Simulation summary

formula; case; functional; remark; quadrupole coupling C_Q of ¹⁷O [MHz]
reduced-density amorphous InGaZnO4 (ρ = 5.24 g cm⁻³); "O atom (bonded to 2 In and 1 Ga; to 2 In, 1 Ga and 1 Zn without the defect; 2.57 Å from the defect) at an O vacancy (charge 0; the missing O was bonded to 2 In, 1 Ga and 1 Zn; nearest metals Ga at 1.6 Å, Zn at 1.7 Å, In at 2.5 Å, In at 3.2 Å and Ga at 3.8 Å)"; HSE06 on r2SCAN geometries; "such values missed their lab check; a learned potential made the glass"; 4.20